Simulation summary

We ran DFT (PBEsol) on NiAs-type scandium monotelluride (r2SCAN-relaxed structure) (remark: without dispersion, so weakly bound layers or chains may lie too far apart) and found that its product ρλ of resistivity and mean free path (constant mean free path, along a) is 25.3 ×10⁻¹⁶ Ω m², its product ρλ of resistivity and mean free path (constant mean free path, along c) is 12.8 ×10⁻¹⁶ Ω m² and its product ρλ of resistivity and mean free path (constant mean free path, from the conductivity's mean over directions) is 19.1 ×10⁻¹⁶ Ω m².
When a free-standing 0.56 nm thick (100) film of PtSi (space group Pnma) (8 atomic layers, both faces Si-terminated and cut 0.96 Å above the next Pt layer, 300 K, current along [001]) is calculated with DFT (r2SCAN) (remark: not checked against measurements), the ballistic conductance per width (Fermi level shifted by -0.2 eV) is 6.33 G₀/nm, the ballistic conductance per width (Fermi level shifted by -0.1 eV) is 6.38 G₀/nm, the ballistic conductance per width (Fermi level shifted by +0.1 eV) is 3.35 G₀/nm and the ballistic conductance per width (Fermi level shifted by +0.2 eV) is 2.63 G₀/nm.
When gas-phase dissociative attachment (e + SnF₂(OH) → OH + SnF₂⁻) is calculated with r2SCAN-D4//ωB97X-D3(BJ) (remark: not checked against measurements), the thermochemical threshold energy at 0 K is 0.56 eV.
When an O atom (bonded to 3 Mo of the surface) of reacted N2O (split into N2 (on Mo) and O (on Mo)) on Mo(110)-(2×1)-O (θ = 1/2, 3-fold hollow sites) (coverage 0.89 × 10¹⁴ cm⁻²) is calculated with r2SCAN+rVV10 (remark: other products may be lower), the shortest bond length O-Mo (to the surface) is 2.00 Å, the longest bond length O-Mo (to the surface) is 2.06 Å and the height above the adsorbate-free surface's top heavy atom is 0.0 Å.
We ran transition-state theory on ωB97M-V//r2SCAN+rVV10 on the reaction aniline → NHPh* + H* (by N-H scission, opening one of the surface's Si-N bonds) on non-crystalline Si₃N₄ with 4.3 surface NH₂ and 4.3 surface NH per square nanometer (1.16 nm² slab cell, gas phase at 10 Pa) (remark: r2SCAN+rVV10 missed its lab check on sticking probabilities; its edge-sharing tetrahedra may be unusually reactive; one patch of a glass that a learned potential made; the adsorbed and transition states count from slightly different forms of the surface; the slab has a lower form) and found that its Arrhenius activation energy of the reaction from the adsorbed state (250 °C) is 1.60 eV, its log10 of the rate constant of the reaction from the adsorbed state in s⁻¹ (250 °C) is -3.5 and its log10 of the forward rate per site in s⁻¹, ignoring the reverse reaction (250 °C) is -8.6.
When the etch step *IrBr + *Br → IrBr2(g) (the Ir is an adatom, and takes Br from the terrace) on Ir(111) with a terrace Br density of 3.9 per nm² (lateral cell area of 1.02 nm²) is calculated with transition-state theory on r2SCAN+rVV10 (remark: not checked against measurements; the products lie above the transition state), the log10 of the rate constant of crossing the barrier in s⁻¹ (25 °C) is 11.6, the log10 of the rate constant of crossing the barrier in s⁻¹ (250 °C) is 11.9 and the log10 of the rate constant of crossing the barrier in s⁻¹ (600 °C) is 12.1.
When the elementary step Ru(C₂H₅)(CO)₂* + * → Ru(CO)₂* + C₂H₅* on Ru(101̄1) is calculated with harmonic transition-state theory on optB88-vdW//rev-vdW-DF2 (remark: the same calculation in rev-vdW-DF2 missed its lab check on barriers; the barrier may be far too high, as the path may not begin at the reactant's lowest pose), the log10 of the forward rate constant in s⁻¹ (200 °C) is 8.7, the log10 of the forward rate constant in s⁻¹ (300 °C) is 9.6, the log10 of the forward rate constant in s⁻¹ (400 °C) is 10.2 and the log10 of the backward rate constant in s⁻¹ (300 °C, per site at unit coverages) is 7.9.
We ran ωB97M-V//r2SCAN+rVV10 on HCl on the clean rutile SnO₂(110) surface (coverage 0.78 per nm², reacted: split into Cl (on Sn) and H (on O), 1 Cl-H bond opened) (remark: not checked against measurements; depends on the slab's thickness) and found that its reactive adsorption energy from the gas (negative if exothermic) is -2.54 eV.
When polar orthorhombic (Pca21) HfO2 ((001) film at -2% biaxial strain, uniform polarization reversal with the polar and spacer layers swapping roles) is calculated with HSE06 on r2SCAN+rVV10 geometries (remark: not checked against measurements), the switching barrier is 81.9 meV per formula unit.
We ran scalar-relativistic r2SCAN on an isolated neutral Y–Ir atom pair (lowest-energy spin-unrestricted solution found) and found that its net number of unpaired spins (1.6 Å apart) is 0.00, its net number of unpaired spins (1.8 Å apart) is 0.00 and its net number of unpaired spins (2 Å apart) is 0.00.
When a substitutional Mn impurity at the B site in cubic boron nitride (global-minimum configuration found for each charge state) is calculated with hybrid DFT (HSE06) (remark: the spin is unsure; not checked against measurements), the change in formation energy at a hydrostatic volume change of -1.5% (charge 0) is 393 meV, the change in formation energy at a hydrostatic volume change of +1.5% (charge 0) is -383 meV, the change in formation energy at -2% biaxial strain in the (001) plane in the most favourable orientation (charge 0) is 710 meV, the change in formation energy at +2% biaxial strain in the (001) plane in the most favourable orientation (charge 0) is -986 meV, the change in formation energy at -1% strain under uniaxial stress along [110] in the most favourable orientation (charge 0) is 162 meV and the change in formation energy at +1% strain under uniaxial stress along [110] in the most favourable orientation (charge 0) is -259 meV.
We ran RPBE on a single Mo adatom on Co(0001) under 1.5% of biaxial compression (remark: the same calculation in r2SCAN+rVV10 missed its lab check on metal adatoms) and found that its adsorption energy from the free atom (negative if bound) is -3.369 eV.
When the etch step HCl(g) → Cl (on 1 Ta) + H (on 1 N) (HCl splitting its H-Cl bond, starting over Ta and N) on bare cubic TaN(100), distorted (lateral cell area of 1.54 nm²) is calculated with r2SCAN+rVV10 (remark: not checked against measurements; its electronic state is in doubt; the ideal slab's distortion is peculiar to this cell), the reaction energy (from the separated reactants to the product) is -2.28 eV.
We ran DFT (PBEsol) on charge-compensated Sc-doped tetragonal HfO₂ (P42/nmc) with Sc on 12.5% of cation sites and vacancies on 3.12% of O sites (coherent with the (111) plane of the polar phase at -2% biaxial strain, in its own most stable orientation, one SQS supercell (Hf₂₈Sc₄O₆₂)) (remark: not checked against measurements; the tetragonal cell is distorted, and is tetragonal only on average) and found that its mean optical permittivity is 5.08.
When the reaction GeCl2(g) + H* → GeHCl2* (insertion in a surface bond) at a surface Si atom on (110) face of silicon capped with hydrogen atoms (1.25 nm² slab cell) is calculated with transition-state theory on ωB97M-V//r2SCAN+rVV10 (remark: not checked against measurements), the log10 of the rate constant of crossing the barrier in s⁻¹ (from the adsorbed state, 800 °C) is 5.7 and the log10 of the rate constant of crossing the barrier in s⁻¹ (from the adsorbed state, 1000 °C) is 6.8.
When the reaction Ni(tmeda)Cl* → Ni(tmeda)* + Cl* on Ni-terminated δ-Ni2Si(100) (axes b < a < c) (tmeda: tetramethylethylenediamine) is calculated with rev-vdW-DF2 (remark: this method missed its lab check; the top lies below the separated reactants or products), the activation barrier from the adsorbed reactant is -0.03 eV.
We ran HISS on a silicon–oxygen divacancy in alpha-quartz silica (total spin moment of 0 μB in the +2 charge state and 1 μB in the +1 charge state, with a metastable structure in the +2 charge state) (remark: a lower electronic state was found; it has rearranged away from the named sites; one charge is never the lowest (negative U); an unsure charge correction; from an extrapolated curve; such values missed their lab check) and found that its relaxation energy (charge +2, from the geometry of charge +1) is 4.98 eV.
We ran r2SCAN+rVV10//rev-vdW-DF2 on the CH(SiI₃)CHCHCHCH ring adsorbed on the silicon-terminated (210) face of TiSi (axes ordered b < c < a) (remark: the same calculation in rev-vdW-DF2 missed its lab check on binding energies) and found that its harmonic free energy of adsorption at 10 Pa (200 °C) is -0.62 eV, its harmonic free energy of adsorption at 10 Pa (300 °C) is -0.34 eV and its harmonic free energy of adsorption at 10 Pa (400 °C) is -0.05 eV.
When randomly located cobalt vacancy defects (V_Co) in CoSi₂ (cobalt disilicide) (space group No. 225) (c = 5.8/100 per lattice site, or 17% relative to Co sites only) is calculated with DFT (PBEsol), the root-mean-square displacement of the atoms from their lattice sites is 0.08 Å and the largest principal strain against the perfect crystal at equal volume (in any cell, uncertain by up to 2 points) is 0.3 %.
When the reaction Si-O + HF → Si-F + H-O of one molecule with one Si-O bond in a-SiOCN (11 at.% H, Si₄₀O₄₀N₁₈C₁₀H₁₄ supercell) (in the final state after cleaving one typical 1.62 Å bond of a 120° Si–O–Si bridge, attacked Si center with 3 O and 1 N ligands, leaving O linked to 2 Si) is calculated with r2SCAN+rVV10 (remark: the glass is a bond-switching model; the attacked bond doesn't fully break), the Bader charge of the attacked Si is 3.24 e, the Bader charge of the leaving O is -1.53 e, the Bader charge of the molecule's F is -0.86 e and the Bader charge of the transferred H is 0.68 e.
We ran r2SCAN on r2SCAN+rVV10 geometries on a surface Ti atom (bonded to 7 Si, and to N of the adsorbate; level with the adsorbate-free surface's top heavy atom) beside intact adsorbed N2O on clean C54-TiSi₂(001) slab (coverage 0.64 × 10¹⁴ cm⁻²) (remark: the thin slab distorts; the surface is metastable, as it has a lower form; at best metastable, as a reacted form is lower) and found that its Bader charge of Ti (ground state) is 1.37 e and its Bader charge of Ti (with the core hole, counting its charge) is 0.97 e.
When the reaction Ti(CH3CH(CH2)CH3)Cl3* → Ti(CH3C(CH2)CH3)Cl3* + H* on Al-terminated Al3Ti(110) is calculated with RPBE//rev-vdW-DF2 (remark: this method puts whole depositions too far uphill), the reaction energy (each species adsorbed separately) is 0.71 eV.
When an O vacancy near the interface of HfO2 on Ge(001) (0.4 Å into the amorphous HfO2 from interface 1, the upper (001) face of Ge against HfO2, total charge +1, reaction: H in the O vacancy → the vacancy + H on a nearby anion) is calculated with r2SCAN + harmonic transition-state theory (remark: one path at one site in one model; may include a change elsewhere in the stack; only H's modes are counted; no tunnelling; not checked against measurements), the kinetic isotope effect on the forward rate, hydrogen over deuterium (at 125 °C) is 1.7, the kinetic isotope effect on the forward rate, hydrogen over deuterium (at 400 °C) is 1.5, the kinetic isotope effect on the reverse rate, hydrogen over deuterium (at 125 °C) is 5.1 and the kinetic isotope effect on the reverse rate, hydrogen over deuterium (at 400 °C) is 2.6.
We ran HSE06 ΔSCF on r2SCAN geometries on a substitutional Cl impurity at the O site in c-indium oxide (charge +1, atom: In with 5 O at 2.07 to 2.20 Å and 1 Cl at 2.49 Å, 2.5 Å from the defect) (remark: such values missed their lab check, which had only other elements) and found that its core-level In 3d binding-energy shift (relative to the same site in the perfect crystal) is 0.72 eV and its core-level In 3d binding-energy shift (relative to the mean over In's sites in the perfect crystal) is 0.68 eV.
When an In atom (bonded to 5 O; 3.65 Å from the defect) at an O vacancy holding one H (charge +1; as H on metal; the missing O was bonded to 3 In; nearest metals In at 2.0 Å, In at 2.3 Å, In at 2.4 Å, In at 3.1 Å and In at 3.6 Å) in amorphous In-Ga-Zn oxide (In:Ga:Zn = 10:1:1) is calculated with HSE06 on r2SCAN geometries (remark: such values missed their lab check, which had only other elements; a learned potential made the glass), the quadrupole coupling C_Q of ¹¹⁵In is -137 MHz.
We ran LAK on r2SCAN geometries on an O atom (bonded to 1 In, 1 Ga and 1 Zn at 1.80 to 2.19 Å) in amorphous In-Ga-Zn-O (In:Ga:Zn = 1:3:2) (non-defective cell, melt-quench realization 2) (remark: such values missed their lab check; a learned potential made the glass) and found that its quadrupole coupling C_Q of ¹⁷O is 4.77 MHz.
We ran LAK on r2SCAN geometries on interstitial H (charge 0; as H on metal; nearest metals Zn at 1.7 Å, Zn at 1.8 Å, Zn at 2.9 Å, In at 3.1 Å and Zn at 3.2 Å) in amorphous In-Zn oxide (In:Zn = 1:2) (remark: not checked against measurements; a learned potential made the glass; this form is never the stable one in HSE06) and found that its standard deviation of the whole ESR pattern from In, Ga and H hyperfine splittings is 13.1 mT, its standard deviation of the whole ESR pattern from In, Ga and H hyperfine splittings (without the nucleus that adds most) is 9.8 mT and its participation ratio of the spin (as a share of a cell of about 160 atoms) is 0.061.
We ran PBE0-D3(BJ)//ωB97X-D3(BJ) on the gas-phase dissociation GeEtCl → GeEt + Cl (remark: not checked against measurements) and found that its bond dissociation energy at 0 K is 4.16 eV.
We ran DD-PBE0 on HSE06 geometries on Mg on Si's site in 4H-SiC (space group P63mc) (4H polytype, charge +1, spin 3/2, on the quasi-cubic site of Si, about C3v symmetry, nucleus: C with 4 Si at 1.88 to 1.90 Å, 2.91 Å from the atom with the most spin, mean of 6 alike) and found that its isotropic ¹³C hyperfine coupling a is 3.06 MHz, its axial ¹³C hyperfine coupling b (A∥ = a + 2b) is 2.36 MHz and its net spin on the atom (in its Voronoi cell) is 0.067 electrons.
We ran transition-state theory on r2SCAN+rVV10 on a single Ru adatom on the Ta(110) surface whose outermost layer is one-quarter Si (remark: not checked against measurements; a lower route may have been missed; the added element's arrangement is assumed) and found that its rate per path of hopping in the easiest direction (25 °C) is 1.6e-14 s⁻¹, its rate per path of hopping in the easiest direction (100 °C) is 3.3e-09 s⁻¹, its rate per path of hopping in the easiest direction (250 °C) is 0.0037 s⁻¹ and its rate per path of hopping in the easiest direction (400 °C) is 8.3 s⁻¹.
We ran transition-state theory on HSE06-D3(BJ)//r2SCAN+rVV10 on (cyclopentadienyl)tris(dimethylamido)hafnium adsorbed on amorphous Si₂N₂O functionalized with NH₂ at 1.7/nm², OH at 3.4/nm² and NH at 3.4/nm² (lateral cell area: 1.18 nm²) (remark: not checked against measurements; one patch of a glass that a learned potential made; the slab has a lower form) and found that its Arrhenius activation energy of molecular desorption (250 °C) is 0.97 eV, its log10 of the rate constant of molecular desorption in s⁻¹ (150 °C) is 8.0, its log10 of the rate constant of molecular desorption in s⁻¹ (250 °C) is 10.2, its log10 of the rate constant of molecular desorption in s⁻¹ (350 °C) is 11.6 and its log10 of the rate constant of molecular desorption in s⁻¹ (450 °C) is 12.7.
When a Ga atom (bonded to 4 O at 1.79 to 1.90 Å) in amorphous-phase InGaZnO₄ (non-defective cell, melt-quench realization 8) is calculated with r2SCAN with semicore states (remark: such values missed their lab check; a learned potential made the glass), the quadrupole coupling C_Q of ⁷¹Ga is 20.9 MHz.